First-principles data

When the gas-phase reaction ZrI(OMe)3 → ZrI(OMe)2 + OMe is calculated with ωB97M-V//PBE0-D3(BJ) (remark: not checked against measurements), the enthalpy of bond dissociation at 298 K is 469.8 kJ mol⁻¹, the G(products) − G(reactants) at 298 K and 1 bar is 418 kJ mol⁻¹, the G(products) − G(reactants) at 500 K and 1 bar is 380 kJ mol⁻¹ and the G(products) − G(reactants) at 700 K and 1 bar is 341 kJ mol⁻¹.

We ran PBE0-D3(BJ)//ωB97X-D3(BJ) on the gas-phase dissociation SiCpF → SiCp + F (remark: not checked against measurements) and found that its 0 K bond dissociation energy is 6.10 eV.

We ran HSE06 on r²SCAN geometries on an O atom (neighbours In at 2.02 Å (which has 4 O), In at 2.10 Å (6 O), In at 2.12 Å (4 O); 3.11 Å from the defect) at an O vacancy (charge +1; the missing O was bonded to 3 In and 1 Ga; nearest metals In at 2.1 Å, In at 2.1 Å, Ga at 2.4 Å, In at 2.6 Å and In at 3.6 Å) in a-InGaO (In:Ga = 3:1) (remark: a learned potential made the glass; it may ionize in a larger cell; this form is never the stable one in HSE06) and found that its s contribution to the local spin moment in the PAW sphere is 0.005 electrons and its p-orbital spin population in the atom's PAW sphere is 0.034 electrons.

We ran r²SCAN on P on Si's site next to interstitial H in zinc-blende SiGe in F-43m (an ordered alloy, charge 0, C3v symmetry, local vibrational mode: the highest of 2, mainly a stretch of P-H) (remark: may depend on the cell's size and k-points; rough, as the stretch pulls hard on its neighbours) and found that its deuterium isotopic shift Δν in the harmonic approximation (D substituted for the defect H) is -505.6 cm^-1 and its harmonic isotopic frequency ratio ω_H/ω_D (D substituted for the H atom of the defect) is 1.398.

When Ru on an Al site at the Σ7 (321)[-111] symmetric tilt grain boundary of CsCl-structured RuAl (on an Al site 1.5 Å from the boundary plane, one antisite atom per 1.00 nm²) is calculated with r²SCAN (remark: not checked against measurements), the segregation energy relative to a substitutional site in bulk RuAl (negative = favorable segregation) is -0.13 eV.

When MoTe2 (H phase, 3 layers, stacking: AbA CaC AbA) (anions in capital letters, lowest plane first, gate-doped equally from both sides, carrier distribution at 300 K, atoms not allowed to move) is calculated with LDA (remark: not checked against measurements), the fraction of carriers in layer 1 from the bottom at a hole density of 3×10¹³ cm⁻² is 0.31, the fraction of carriers in layer 2 from the bottom at a hole density of 3×10¹³ cm⁻² is 0.37, the fraction of carriers in layer 3 from the bottom at a hole density of 3×10¹³ cm⁻² is 0.31, the fraction of carriers in layer 1 from the bottom at a hole density of 1×10¹³ cm⁻² is 0.29, the fraction of carriers in layer 2 from the bottom at a hole density of 1×10¹³ cm⁻² is 0.42 and the fraction of carriers in layer 3 from the bottom at a hole density of 1×10¹³ cm⁻² is 0.29.

We ran HSE06 on r²SCAN geometries on an O atom (bonded to 3 In and 1 Ga at 1.93 to 2.41 Å) in amorphous InGaZnO_x (In/Ga/Zn molar ratio 2/3/1) (defect-free, melt-quenched sample 2) (remark: such values missed their lab check; a learned potential made the glass) and found that its electric quadrupole coupling constant C_Q of the O-17 nucleus is 1.43 MHz.

We ran HSE06 on r²SCAN geometries (VASP) on one As atom replacing Si at a (6,2) stacking fault (double Shockley type) on the (0001) plane of SiC in P6_3mc (polytype: 4H, Zhdanov order: toward the Si face, charge: +1, reference: same defect at the bulk cubic site on the polar fault's lower-energy side) (remark: not checked against measurements; uncertain by about 0.01 eV from the potential step across the fault) and found that its relative defect energy ΔE at a cubic (k) site 0.9 Å from the fault mid-plane towards the anion-polar face is 0.087 eV, its site energy at 1.6 Å from the fault center toward the cation face (cubic stacking) is 0.154 eV and its relative defect energy ΔE at a cubic (k) site 3.5 Å from the fault mid-plane towards the anion-polar face is 0.020 eV.

When the reaction Ti(N(CH3)2)2Cl2(g) + 4 Al(CH3)2Cl(g) + 3/2 H2(g) → TiAl(s) + 3 Al(CH3)Cl2(g) + 2 CH3NCH2(g) + 5 CH4(g) is calculated with rev-vdW-DF2 (remark: this method missed its lab check, putting depositions too far uphill), the electronic reaction energy ΔE_r is 0.17 eV, the ΔG at 200 °C with each gas at 1 bar is -1.49 eV, the ΔG at 300 °C with each gas at 1 bar is -1.84 eV and the ΔG at 400 °C with each gas at 1 bar is -2.18 eV.

When a F-on-P substitution (F_P) in c-BP (q = +1, spin 1/2, with off-center relaxation of F, phonon-electron scattering omitted) is calculated with r²SCAN + T-matrix and Boltzmann transport (remark: this method missed its lab check on dopants that give free carriers; leaves out scattering by the defect's spin or reorientation), the number density of defects degrading the 300 K lattice thermal conductivity by 10% is 1.4e+18 cm⁻³ and the number density of defects degrading the 300 K lattice thermal conductivity by 50% is 2.5e+19 cm⁻³.

We ran PBEsol on rescaled r²SCAN geometries (VASP) on Mn on Ga's site at the extrinsic stacking fault on (111) in GaAs in F-43m (charge -1) (remark: not checked against measurements; uncertain by about 0.005 eV from the potential step across the fault) and found that its dopant segregation energy at the site closest to the fault plane, taken from the side of the polar fault with the lower dopant energy, negative values meaning segregation is favored is 0.007 eV and its dopant segregation energy at the most favorable site near the fault, taken from the side of the polar fault with the lower dopant energy, negative values meaning segregation is favored is -0.015 eV.

We ran HISS on a Te-on-O substitution (Te_O) in monoclinic ZrO2 (O site with 3 Zr ligands, mean bond length 2.09 Å, net spin moment 0 μB when the charge is 0 and 1 μB when it is -1) (remark: the host also self-traps holes; such values missed their lab check) and found that its emission linewidth at 0 K for hole capture by the -1 charge state is 0.53 eV.

We ran r²SCAN+rVV10 on Ce-substituted Pca2₁ Hf0.5Zr0.5O2, 6.25% of cation sites ((001) film, biaxial strain ε = -1%, one quasi-random cation arrangement in a Hf15Zr15Ce2O64 cell) and found that its average dynamical charge of Ce, Born (transverse) is 5.52 e, its average dynamical charge of Hf, Born (transverse) is 5.28 e, its average dynamical charge of Zr, Born (transverse) is 5.37 e and its average dynamical charge of O, Born (transverse) is -2.67 e.

We ran r²SCAN + a Boltzmann size-effect model on Mo3B2 in P4/mbm ((101) top surface, current in that plane and perpendicular to [010], single crystal with fully diffuse surfaces) (remark: not checked against measurements; its bulk resistivity comes from a calculation that missed its lab check) and found that its line resistivity at 295 K (5 nm CD, aspect ratio 1) is 37.0 μΩ·cm, its line resistivity at 295 K (10 nm CD, aspect ratio 1) is 28.6 μΩ·cm and its line resistivity at 295 K (20 nm CD, aspect ratio 1) is 24.5 μΩ·cm.

We ran PBEsol on r²SCAN geometries on substitutional Al on the Rh site at the maximum of the generalized stacking fault energy (GSFE) curve for 1/6[11-2] slip on the (111) plane in Rh in Fm-3m (remark: not checked against measurements) and found that its segregation energy at the site closest to the fault plane (negative = bound) is -0.083 eV and its ΔE_seg (most favorable site near the fault, negative = segregation favored) is -0.062 eV.

We ran rev-vdW-DF2 on the reaction Sc(MeCp)* → Sc* + (MeCp)* on Al/Sc-terminated Al3Sc(111) (remark: this method missed its lab check; a much lower path may exist; DFT didn't follow the whole path) and found that its energy barrier for the surface reaction from the adsorbed initial state is 2.02 eV.

When wz-GaN with a cation-site Sc concentration of 25% ((0001) epitaxial film, biaxial strain of -1%, alloy modelled by one Ga36Sc12N48 SQS, spatially uniform P reversal passing through hexagonal BN-like layers) is calculated with r²SCAN (remark: the same calculation in r2SCAN+rVV10 missed its lab check; real films switch at far lower fields), the homogeneous-switching coercive field from the path's steepest slope, forward is 34.3 MV/cm and the E_c,int from the path's maximum slope, backward direction is 34.5 MV/cm.

We ran r²SCAN+rVV10 on the reaction Ru(dmbd)(CO)3 → Ru(dmbd)(CO)2* + CO* (Ru(dmbd)(CO)3 = tricarbonyl(2,3-dimethylbutadiene)ruthenium) at a full inhibitor layer of trimethoxy(propyl)silane (bound by Si(nPr)(OMe)3 → SiC6H15O3* + ½ H2; 1.9 per nm²) on clean Ru(0001) (lateral cell area: 1.57 nm²) (remark: not checked against measurements; from a constrained structure, not a true saddle; the inhibitors move aside, over an unknown barrier; the top may be a constrained point on the way into the layer) and found that its transition-state level, with the zero of energy at the separated reactants is 2.12 eV.

We ran transition-state theory on optB88-vdW//r²SCAN+rVV10 (no better than guessing on published processes) on the initial uptake of HfI4 after the inhibitor bis(dimethylamino)dimethylsilane (100 Pa; a layer with a one-molecule gap in each cell wherever it stays) on bare Cu(111) vs. a-HfO2 (6.7 OH/nm²) (gas-phase precursor at a pressure of 10 Pa) (remark: r2SCAN+rVV10 missed its lab check on sticking probabilities; first steps on ideal surfaces, not a film's selectivity; one patch of a glass that a learned potential made; this approach missed its lab check on selectivity; uptake on Cu(111) may be too high; uptake on HfO2 is rough) and found that its log10 of the uptake rate ratio of Cu(111) to HfO2 at 150 °C is 0.0, its log10 of the uptake rate ratio of Cu(111) to HfO2 at 250 °C is 0.0 and its log10 of the uptake rate ratio of Cu(111) to HfO2 at 350 °C is -0.8.

We ran HSE06-D3//r²SCAN+rVV10 on Si2Cl6 on the AlN(0001) surface with 3/4 ML NH2 and 1/4 ML NH3 on the top Al atoms (non-dissociative adsorption, θ = 1.00 nm⁻²) (remark: not checked against measurements; the slab has an unscreened polarization field; at best metastable, as a reacted form is lower in r2SCAN+rVV10) and found that its adsorption energy (negative if bound) is -0.63 eV.

When the reaction Mo(NtBu)2(NMe2)2 → Mo(NtBu)2(NMe2)* + NMe2* (Mo(NtBu)2(NMe2)2 = bis(tert-butylimido)bis(dimethylamido)molybdenum) at a full inhibitor layer of trimethoxy(propyl)silane (bound by Si(nPr)(OMe)3 → SiC5H13O2* + CH2O* + ½ H2; 2.0 per nm²) on bare Mo(110) (1.54 nm² cell, gas at 10 Pa) is calculated with transition-state theory on r²SCAN+rVV10 (remark: not checked against measurements; a product has no bond to the surface, and might desorb; the inhibitors move aside, over an unknown barrier; the product can fall back, so it assumes a further step that takes 1 s; with estimated vibrations), the log₁₀ of the net reaction rate per surface site (s⁻¹) at 150 °C, side reactions ignored is -27.9, the log₁₀ of the net reaction rate per surface site (s⁻¹) at 250 °C, side reactions ignored is -24.9 and the log₁₀ of the net reaction rate per surface site (s⁻¹) at 350 °C, side reactions ignored is -24.0.

When the band of the rock of CH3 bonded to N (the 3rd highest in wavenumber of 3 such; 2 modes per cell) at the reacting site after the step O-H* + SiMe2(NMe2)2 → O-SiMe2(NMe2)* + HNMe2 on hydroxylated α-Al2O3(0001), with 15.3 bridging OH per nm² (1.4 nm² cell) is calculated with r²SCAN+rVV10 (remark: such values missed their lab check in r2SCAN+rVV10; the product may have lower forms), the min. harmonic freq. in the band is 1085 cm^-1 and the harmonic wavenumber of the highest mode in the band is 1113 cm^-1.

When the K–Ti pair (neutral atoms, isolated) (lowest-energy electronic solution found, interaction potential in units of the bare nucleus–nucleus Coulomb energy) is calculated with scalar-relativistic r²SCAN (remark: not checked against measurements; r2SCAN's free Ti atom has a configuration that isn't the lowest in CCSD(T)), the screening function Φ(R = 2.4 Å) is 8.46e-05, the screening function Φ(R = 2.6 Å) is -6.5e-05 and the screening function Φ(R = 2.8 Å) is -0.000176.

When the reaction 1/2 H2(g) → H(surface) on H-covered NiAl(110) at a coverage of 17.3 H atoms/nm², starting from the clean surface (lateral cell area of 0.92 nm²) is calculated with r²SCAN+rVV10 (remark: this method missed its lab check), the average ΔE of reaction over the coverage range from zero to the present coverage is -0.23 eV and the interval-averaged reaction energy (coverage from 13.0/nm² to the current coverage) is -0.07 eV.

We ran r²SCAN+rVV10 on a surface Zn atom (bonded to 3 O, and to Cl of the adsorbate; 1.4 Å below the adsorbate-free surface's top heavy atom; one of 3 alike) beside reacted BCl3 (split into BCl (on O) and 2 × Cl (on Zn)) on hydroxylated wurtzite ZnO(0001) surface with 5.6 OH per nm² in bridge sites (at a coverage of 0.92/nm²) (remark: the slab has an unscreened polarization field; other products may be lower) and found that its shortest Zn-O bond distance is 1.95 Å, its maximum bond distance r_max(Zn–O) is 1.97 Å and its distance from surface Zn to the bonded Cl atom of the adsorbate is 2.37 Å.

When the reaction O-H* + Hf(MeCp)2Me(OMe) → O-Hf(MeCp)2Me* + MeOH (first ligand exchange) on hydroxylated monoclinic HfO2(-111), with 2.3 terminal OH and 2.3 bridging OH per nm² (1.31 nm² cell) is calculated with ωB97M-V//r²SCAN+rVV10 (remark: not checked against measurements), the energy of adsorption before reaction, with negative values for bound states is -1.68 eV, the net reaction energy including product desorption, from separated reactants to separated products is -1.16 eV, the reaction energy excluding product desorption (separated reactants to adsorbed products) is -1.40 eV and the ΔE_des of the gaseous product is 0.24 eV.

We ran r²SCAN ΔSCF on an O atom (neighbours In at 2.02 Å (which has 5 O), In at 2.09 Å (5 O), In at 2.10 Å (3 O); 2.88 Å from the defect) at an O vacancy (charge 0; the missing O was bonded to 1 In and 2 Zn; nearest metals In at 1.7 Å, Zn at 1.7 Å, Zn at 2.6 Å, In at 3.5 Å and In at 3.6 Å) in a-InZnO (In:Zn = 5:1) (remark: not checked against measurements; a learned potential made the glass) and found that its core-electron binding energy shift ΔCEBE of O 1s from the O mean in the defect-free film is 0.07 eV.

We ran scalar-relativistic Hartree-Fock on an isolated pair of neutral Zn and Pt atoms (lowest electronic state found, spin-unrestricted) (remark: unlike r2SCAN's) and found that its N_α − N_β at R = 1.3 Å is 2, its N_α − N_β at R = 2 Å is 2 and its N_α − N_β at R = 2.2 Å is 2.

When the reaction Mg* + F* + Al(CH3)3(g) → Mg(CH3)* + AlF(CH3)2(g) at a top Mg atom (originally bonded to 5 F) on MgF2 (110) (lateral cell area of 1.58 nm²) is calculated with RPBE//r²SCAN+rVV10 (remark: not checked against measurements; a state may be metastable), the ΔE_rxn for the ligand-uptake step is 1.51 eV.

When the band of the Si-Cl stretch of Cl bonded to Si (mixed with the motion of the slab's own bonds; one mode per cell) at the reacting site before the step Cl* + H* → HCl(g) (at neighbouring atoms of two dimers in one row (Si-Cl and Sn-H)) on otherwise clean Si(001)-2×1 (2.4 nm² cell) is calculated with r²SCAN+rVV10, the avg. bond length (stretching bonds) is 2.072 Å and the longitudinal interatomic force constant (Cartesian IFC) of the bond is 13.8 eV/Å².

When a surface Ti atom (bonded to 5 N, and to Pt of the adsorbate; 0.2 Å above the adsorbate-free surface's top heavy atom) beside intact adsorbed Pt(MeCp)Me3 on clean TiN(100) slab (at a coverage of 0.86/nm²) is calculated with r²SCAN ΔSCF on r²SCAN+rVV10 geometries (remark: its lab check passed, but had no case like this; partly dissociated, with a bond stretched by over 18%), the ΔE_B(Ti 2p3/2) relative to the substrate line is 0.72 eV, the initial-state contribution to the Ti 2p3/2 core-level shift relative to the substrate peak is 0.61 eV and the screening component of the substrate-referenced titanium 2p3/2 binding-energy shift is 0.11 eV.

We ran ωB97X-D3(BJ) on gaseous ScH(NHMe)2⁺ (doublet, rearranged, cation of: hydridobis(methylamido)scandium) and found that its zero-point vibrational energy (ZPVE) is 3.269 eV.